{"compound": "(0001)-oriented Sb₈S₃ surface", "space_group": "R-3m, rhombohedral", "method": "r2SCAN+rVV10", "surface energy γ [J/m2]": 0.22}
{"compound": "AgZn16Si15O48", "space_group": "P1", "method": "r²SCAN", "ρ [g/cm^3]": 4.39, "ΔE vs. competing phases [meV per atom]": 68, "E_coh per atom [eV per atom]": 5.22}
{"compound": "SmSF", "space_group": "P4/nmm, tetragonal", "method": "r²SCAN", "remark": "4f moments left out", "magnetic moment [μB per atom]": 0.00}
{"compound": "BeTe", "space_group": "F-43m", "method": "r²SCAN", "elongation ratio of the Wulff shape": 1, "particle flatness (Wulff model)": 1, "percentage area of the main crystallographic form in the equilibrium habit [%]": 100, "average surface energy γ_avg of the Wulff particle [J/m2]": 0.447, "5 nm particle formation energy [eV per atom]": -0.381, "equilibrium morphology sphericity": 0.90}
{"compound": "Li₄Ta₃NbO₁₂", "space_group": "R3, rhombohedral", "method": "r²SCAN", "mean atomic volume [Å3/atom]": 10.5}
{"compound": "Dy₅Si₂B₈", "space_group": "P4/mbm, tetragonal", "method": "r²SCAN", "remark": "4f moments left out", "magnetic moment [μB per atom]": 0.00}
{"compound": "Mg2CdZn2Te5", "space_group": "I-4m2", "method": "r2SCAN+rVV10", "bulk modulus K [GPa]": 44}
{"compound": "Pd₃Tl₂P", "space_group": "Cmcm, orthorhombic", "method": "r²SCAN", "bulk modulus K [GPa]": 102}